1. GeSiC2 [R3m]: PBE computed VBM–CBM gap 0.4 eV
2. tetragonal MgSnP2 [No. 122], (110) face, film 4.2 angstroms in thickness: HSE06@PBE computed VBM–CBM gap 2.2 eV
3. rhombohedral ZnCdSn2O6 [No. 146]: r2SCAN computed VBM–CBM gap 1.7 eV
4. Ti4Ni4Ge2PtSi [Pm]: PBE computed VBM–CBM gap 0.0 eV
5. orthorhombic GeSi5 [No. 44], (010) face, film thickness: 11.6 Å, termination: H: PBE0@PBE computed VBM–CBM gap 2.2 eV
6. orthorhombic CaZrO3 [Pnma], (100) surface, 5.8 Å film: LDA computed VBM–CBM gap 3.7 eV
7. hexagonal InGaO3 [P63/mmc], (10-10) surface, 8.6 Å film: PBEsol computed VBM–CBM gap 1.2 eV [lab value: bulk InGaO3 (β-Ga2O3 type, C2/m): band gap = 3.3 eV (approximate)]
8. Ta2NbGe4Si2, (001)-cut slab, ~13 Å thick, indexed on the ordered crystal's axes: PBEsol computed VBM–CBM gap 0.0 eV
9. monoclinic Al3In2As3Sb2 [No. 8]: PBEsol+D3(BJ) computed VBM–CBM gap 0.8 eV
10. MoPt2-type VPt2, (001) face, film 16.9 angstroms in thickness: PBE computed VBM–CBM gap 0.0 eV
11. Si3GeSn2 [Imm2], (010) surface, 8.3 Å film, hydrogen-capped: PW91 computed VBM–CBM gap 0.8 eV
12. orthorhombic Ti3Nb2N5 [No. 71], (001) face, film 22.8 angstroms in thickness: r2SCAN+rVV10 computed VBM–CBM gap 0.0 eV